Calculated properties

Within DFT-r2SCAN, a random solid solution of Gd₁.₂₅Sc₀.₇₅O₃ (space group Ia3̄) is found to have a mean magnitude of ms(Gd) inside atomic spheres of 6.83 μB. A random solid solution of Ga₀.₇₅V₁.₂₅O₃ (space group C2/c) was studied in r2SCAN+U, where its mean magnitude of ms(V) inside atomic spheres equals 1.48 μB. A random solid solution of CaTi₀.₈₇₅V₀.₁₂₅O₃ (space group Pnma) was studied in r2SCAN+U, where its mean magnitude of ms(V) inside atomic spheres equals 0.77 μB. Within DFT-r2SCAN, a random solid solution of Zn₀.₂₅Ni₀.₇₅Pt (space group P4/mmm) is found to have a mean magnitude of ms(Ni) inside atomic spheres of 1.01 μB and a mean magnitude of ms(Pt) inside atomic spheres of 0.27 μB. A random solid solution of CaMo₀.₇₅V₀.₂₅O₃ (space group Pnma) was studied in r2SCAN+U, where its mean magnitude of ms(Mo) inside atomic spheres equals 0.90 μB and its mean magnitude of ms(V) inside atomic spheres equals 1.08 μB. Within DFT-r2SCAN, a random alloy of GdTa0.125Nb0.875O4 (space group C2/c) is found to have a mean magnitude of ms(Gd) inside atomic spheres of 6.88 μB. Within DFT-r2SCAN, a random solid solution of Mo₀.₀₆₂Hf₀.₉₃₈O₂ (space group P2₁/c) is found to have a mean magnitude of ms(Mo) inside atomic spheres of 1.08 μB. A random solid solution of Pd₀.₇₃₃Cu₀.₂₆₇RhO₂ (space group R3̄m) was studied in DFT-r2SCAN, where its mean magnitude of ms(Cu) inside atomic spheres equals 0.07 μB. A random solid solution of Ca₀.₃₇₅Gd₀.₆₂₅TiO₃ (space group Pnma) was studied in r2SCAN+U, where its mean magnitude of ms(Gd) inside atomic spheres equals 6.84 μB and its mean magnitude of ms(Ti) inside atomic spheres equals 0.43 μB. Within DFT-r2SCAN, a random alloy of Y0.967Ni0.033N (space group Fm-3m) is found to have a mean magnitude of ms(Ni) inside atomic spheres of 1.48 μB. A random solid solution of YCr₀.₅V₀.₅O₃ (space group Pnma) was studied in r2SCAN+U, where its mean magnitude of ms(Cr) inside atomic spheres equals 2.38 μB and its mean magnitude of ms(V) inside atomic spheres equals 1.47 μB. A random alloy of Ni0.492Pd0.508 (space group Fm-3m) was studied in DFT-r2SCAN, where its mean magnitude of ms(Pd) inside atomic spheres equals 0.26 μB and its mean magnitude of ms(Ni) inside atomic spheres equals 1.00 μB.